Simulation summary

According to r²SCAN ΔSCF on r²SCAN+rVV10 geometries, an O atom (in C4H8O; bonded to C, and to Si of the surface) of reacted butanal (turned into C4H9O2 (with OH from the slab, on Si)) on α-cristobalite SiO2 (101) with silanol number α_OH = 4.9 nm⁻² (single silanols) (surface coverage 0.61 nm⁻²) (remark: not checked against measurements; other products may be lower) has a core-level O 1s binding-energy shift (relative to O bonded to C in gaseous butanal) of -0.42 eV, an initial-state part of the O 1s shift (relative to O bonded to C in gaseous butanal) of 0.65 eV and a final-state (screening) part of the O 1s shift (relative to O bonded to C in gaseous butanal) of -1.07 eV.
According to HSE06 ΔSCF on r²SCAN geometries, an O atom (of a hydroxyl; neighbours Ga at 1.92 Å (which has 4 O), Ga at 2.12 Å (5 O), Zn at 2.28 Å (5 O); H at 1.014 Å; 1.01 Å from the defect) at interstitial H (charge -1; as a hydroxyl; nearest metals Ga at 2.5 Å, Ga at 2.6 Å, Zn at 2.6 Å, In at 2.7 Å and Ga at 2.8 Å) in a-InGaZnO4 cooled at a rate of 270 × 10¹² K/s (remark: a learned potential made the glass; it may ionize in a larger cell; metals trap two of the electrons, and in HSE06 such forms are almost never as stable as charge +1; includes a lasting rearrangement of the glass; without the cell's charged background, about 0.2 eV higher per unit of positive charge) has an O 1s chemical shift in binding energy, referenced to the average of all O sites in the defect-free film of 2.12 eV.